According to PBEsol, a Pb-for-Fe substitution in tetrataenite (NiFe) (site fraction 1/16) (remark: doubtful) has a net spin moment of the cell of 47.81 μB. According to r2SCAN, a neutral Li interstitial in LuAlO3 (Imma) (40-atom cell) has a net spin moment of the cell of 1 μB and a largest spin moment on one atom of 0.120 μB. According to GAM, Mn on a lattice site in trigonal Se (Mn doping level: 5.56%) (remark: doubtful: the moment doesn't fit the electron count, so bands are partly filled on this k-mesh) has a net spin moment of the cell of 3.107 μB and a largest spin moment on one atom of 3.738 μB. According to PBEsol, a Fe-for-Ga substitution (site 2 of 3) in In3Ga3AlAs7 (indium gallium aluminum arsenide) (#8) (site fraction 1/9) (remark: doubtful: the moment doesn't fit the electron count, so bands are partly filled on this k-mesh) has a net spin moment of the cell of 4.218 μB and a largest spin moment on one atom of 3.065 μB. At the r2SCAN+rVV10 level, a neutral Fe vacancy defect in Sr3HfFe2O9 (strontium hafnium iron oxide) (#164) (calculated in a cell of 45 atoms) shows a net spin moment of the cell of 16 μB and a largest spin moment on one atom of 2.777 μB. According to BEEF-vdW, Sc substituting for Ba in scheelite-type BaWO4 (I41/a) (1 in 8) has a net spin moment of the cell of 1.002 μB and a largest spin moment on one atom of 0.393 μB. According to vdW-DF2, Bi substituting for Mg in Cs3MgH5 (I4/mcm) (1 in 4) has a net spin moment of the cell of 1.002 μB and a largest spin moment on one atom of 0.238 μB. At the SCAN level, a neutral As vacancy defect in Al1 As1 Ga3 P3 (#25) (calculated in a cell of 32 atoms) shows a net spin moment of the cell of 0.926 μB and a largest spin moment on one atom of 0.113 μB. According to rVV10, an Al-for-Cu substitution in orthorhombic CuGeO3 (site fraction 1/8) (remark: not the ground state) has a net spin moment of the cell of 6 μB and a largest spin moment on one atom of 0.603 μB. At the HSE06 level, a Gd-for-Ba substitution in cubic perovskite BaZrO3 (Gd doping level: 25%) (remark: doubtful) shows a net spin moment of the cell of 7 μB and a largest spin moment on one atom of 6.971 μB. At the PBEsol level, an As-for-Al substitution in Mn-Al compound MnAl (#221) (site fraction 1/16) (remark: doubtful) shows a net spin moment of the cell of 27.11 μB. At the PBEsol level, a Pb-for-Tl substitution in NaMoTl2F6 (sodium molybdenum thallium fluoride) (#225) (site fraction 1/6) (remark: doubtful: the moment doesn't fit the electron count, so bands are partly filled on this k-mesh) shows a net spin moment of the cell of 9.041 μB and a largest spin moment on one atom of 1.883 μB. At the PBEsol level, an Au-for-Cu substitution in Mg5CuO6 (magnesium copper oxide) (#12) (site fraction 1/4) (remark: doubtful: a missing or small moment may come from starting with too little spin, or none) shows a net spin moment of the cell of 2 μB. According to PBEsol, a Ti-for-Mn substitution in MgMn2O4 (magnesium manganese oxide) (#70) (site fraction 1/8) has a net spin moment of the cell of 3 μB and a largest spin moment on one atom of 3.805 μB. According to r2SCAN+D3(BJ)-ATM, a Ru-for-Ta substitution (6-fold site) in H1 Li1 O7 Sr1 Ta2 (#40) (Ru doping level: 25%) (remark: doubtful: the moment doesn't fit the electron count, so bands are partly filled on this k-mesh) has a net spin moment of the cell of 2.875 μB and a largest spin moment on one atom of 1.627 μB. At the PBEsol level, Cr substituting for Bi in Ba2BiTaO6 (R-3) (1 in 4) shows a net spin moment of the cell of 3 μB and a largest spin moment on one atom of 2.574 μB.